Computed values

[rev-vdW-DF2] Mo(321) with adsorbed Mo(CH₂CHCH₂)(CO): shortest bond from adsorbate Mo to surface Mo = 2.63 Å, shortest bond from adsorbate C to surface Mo = 2.15 Å, shortest bond from adsorbate O to surface Mo = 2.13 Å, longest Mo-C bond length within the adsorbate = 2.47 Å, longest C-C bond length within the adsorbate = 1.48 Å, C-O bond length within the adsorbate = 1.42 Å
[rev-vdW-DF2] MoO(OH)N adsorbed on Mo/N-terminated β-Mo2N(001): shortest bond from adsorbate Mo to surface Mo = 2.55 Å, shortest bond from adsorbate N to surface Mo = 2.08 Å, shortest bond from adsorbate O to surface Mo = 2.02 Å, Mo-N bond length within the adsorbate = 1.84 Å, longest Mo-O bond length within the adsorbate = 1.91 Å, O-H bond length within the adsorbate = 0.97 Å